Simulation summary

Q: What does r2SCAN give for Sr₂Ag₃ZnGa₄ (No. 115)?
A: The zz component of the Sr electric-field-gradient tensor in its principal axis system is 1.92 ×10²¹ V/m², the strontium electric field gradient (EFG) asymmetry parameter is 0.12, the magnitude of CQ(Sr) is 14.2 MHz and the highest ν_NQR(Sr) is 2.36 MHz.

Q: What does r2SCAN give for Ni2CoTe2 (Ibam)?
A: The ρ × λ (worst axis) is 21.9 ×10⁻¹⁶ Ω m².

Task: estimate the r2SCAN result for CaPdBi (No. 62).
Answer: N(EF) with SOC 0.49 per eV per atom

Q: What does r2SCAN give for Ca₄Cu₃Zn₂As₅ (No. 194)?
A: The n(Cu 3d) per atom summed over filled states is 9.8, the Cu 3d-band center vs. VBM (occupied states) is -3.60 eV, the n(Zn 3d) per atom summed over filled states is 10, the Zn 3d-band center vs. VBM (occupied states) is -8.25 eV, the n(As 4s) per atom summed over filled states is 1.7 and the As 4s-band center vs. VBM (occupied states) is -11.83 eV.